{"formula": "NiMnGe", "sg": "P6̄2m, No. 189", "xc": "r2SCAN", "Ni–Ge nearest-neighbor distance [angstrom]": 2.35, "Mn–Ge nearest-neighbor distance [angstrom]": 2.59}
{"formula": "Al₂Te₃", "sg": "Cc, No. 9", "xc": "r²SCAN+rVV10", "G [GPa]": 19.5, "tensile modulus [GPa]": 48.2, "Poisson's ratio": 0.24, "D_calc [g/cm³]": 4.57, "hydrostatic bulk modulus [GPa]": 30.3, "universal anisotropy factor A_U": 0.92, "measured": "Al2Te3 (hexagonal): density 4.5 g/cm³ (298 K)"}